- isolated neutral H–Au diatomic system, lowest electronic state found, spin-unrestricted: scalar-relativistic r²SCAN expectation value of S² at a separation of 0.07 Å 0.00, expectation value of S² at a separation of 0.1 Å 0.00, expectation value of S² at a separation of 0.125 Å 0.00, expectation value of S² at a separation of 0.15 Å 0.00, expectation value of S² at a separation of 0.2 Å 0.00, expectation value of S² at a separation of 0.25 Å 0.00
- otherwise hydrogen-terminated Si(110) surface, band of the bend of SiH bonded to three Si (4 modes per cell) at the reacting site before the step Cl* + H* → HCl(g) (at two bonded surface atoms (Si-Cl and Ge-H)), 1.3 nm² cell: PBEsol (remark: not checked against measurements; rough, from few k-points) in-plane infrared intensity I_x + I_y per cell 960 km/mol
- amorphous Ga2O3, O atom (bonded to 3 Ga; 2.67 Å from the defect) at an O vacancy holding two H (charge +2; as one H on metal and a hydroxyl; the missing O was bonded to 3 Ga; nearest metals Ga at 1.8 Å, Ga at 1.8 Å, Ga at 2.6 Å, Ga at 3.1 Å and Ga at 3.5 Å): LAK on r²SCAN geometries (remark: such values missed their lab check; a learned potential made the glass) ¹⁷O quadrupolar coupling constant C_Q 5.90 MHz
- isolated neutral Zr–Sn diatomic system, lowest electronic state found, head-on collision, by centre-of-mass energy: scalar-relativistic r²SCAN (remark: not checked against measurements; r2SCAN's free Zr atom has a configuration that isn't the lowest in CCSD(T)) turning-point distance for a collision energy of 1 eV 2.085 Å, turning-point distance for a collision energy of 3 eV 1.976 Å, turning-point distance for a collision energy of 10 eV 1.769 Å, turning-point distance for a collision energy of 30 eV 1.516 Å, turning-point distance for a collision energy of 100 eV 1.212 Å
- gas-phase reaction Al(CH3)3 + Si(OH)2(OSiH3)2 → Al(OSi(OH)(OSiH3)2)(CH3)2 + CH4, second reactant: a molecular model of a geminal silanol; surface modeled: silica: ωB97X-D3(BJ) first reactant's reacting Al–C bond length 1.96 Å, Al-C Mayer BO (reacting bond, reactant 1) 1.05, Al partial charge in the first reactant (Hirshfeld scheme) 0.59 e, second reactant's reacting H–O bond length 0.96 Å, second-reactant Mayer bond order for the H–O bond that undergoes reaction 0.93
- SiMe3(NEt2) adsorbed on amorphous SiO2 with 2.1 OSiMe3 and 2.1 OH per nm², coverage 0.69 per nm², intact: r²SCAN+rVV10 (remark: one small patch, and a learned potential made the glass; the surface is metastable, as it has a lower form) E_def,surf 0.03 eV, deformation energy of the adsorbate 0.02 eV, E_int between the deformed adsorbate and surface -0.71 eV, non-local van der Waals contribution to the adsorption energy -0.54 eV
- free-standing (011) slab of monoclinic (P21/c) HfO2 with 8 cation layers, with 5 H2O taken up on each face per 37 Å² cell: one-shot HSE06 on r²SCAN+rVV10 orbitals and geometries (remark: this method missed its lab check; some molecules are loosely bound and turn easily; sensitive to the arrangement of H; the k-mesh can miss a band edge) depth of the bulk valence band maximum below the average of the two surface vacuum levels 6.19 eV
- InGaZnO4 in the amorphous state, O atom (bonded to 1 In and 2 Zn; 3.66 Å from the defect) at interstitial H (charge -1; as H on metal; nearest metals Zn at 1.8 Å, In at 2.0 Å, Ga at 2.8 Å, Ga at 3.1 Å and In at 3.2 Å): LAK on r²SCAN geometries (remark: such values missed their lab check; a learned potential made the glass; usually not the lowest form at this charge) ¹⁷O quadrupolar coupling constant C_Q 2.84 MHz
- transition state of the gas-phase ligand exchange Mo(N(CH3)2)4 + SiH2Cl2 → Mo(N(CH3)2)3Cl + SiH2ClN(CH3)2, singlet path: ωB97X-D3(BJ) imaginary frequency magnitude 70 cm⁻¹, sum of Hirshfeld charges on the atoms of the first reactant -0.05 e
- the reaction CH3C(O)CHC(CH2)O* → CH2C(O)CHC(CH2)O* + H* on Rh(111): r²SCAN+rVV10//rev-vdW-DF2 (remark: not checked against measurements; the slab's lower magnetic state isn't used) reaction energy at infinite separation of the adsorbed species -0.52 eV
- gaseous W(PF3)⁺, cation of: (trifluorophosphine)tungsten: ωB97M-V//ωB97X-D3(BJ) GS spin multiplicity 6
- amorphous In-Ga-Zn-O (In:Ga:Zn = 10:1:1), O atom (bonded to 3 In and 1 Zn; 3.02 Å from the defect) at interstitial H (charge -1; as a hydroxyl; nearest metals In at 2.6 Å, In at 2.7 Å, In at 2.7 Å, In at 2.8 Å and In at 2.9 Å): r2SCAN (remark: such values missed their lab check; a learned potential made the glass; it may ionize in a larger cell; metals trap two of the electrons, and in HSE06 such forms are almost never as stable as charge +1) ¹⁷O quadrupolar coupling constant C_Q -2.85 MHz, asymmetry parameter η of the electric field gradient tensor 0.58